K2MnF4 [I4/mmm], +1% biaxial strain in the (001) plane, other dimensions held by DFT (PBEsol) => average nearest-neighbor distance 2.229 Å, distance from potassium to the closest atom in its first coordination shell 2.585 Å, maximum first-shell K–neighbour separation r_max 2.975 Å
Sc3In2N5 [R-3m], -1.5% biaxial strain in the (0001) plane by DFT (PBE) => volume 11.8 Å³/atom
In2GaSb2Bi [Imm2] by MACE-MPA-0 (machine-learned potential) => volume 34.9 Å³/atom
CdIn2SiO4 [#164] by DFT-LDA (remark: doubtful) => Fermi-level density of states 0.277 states/eV per atom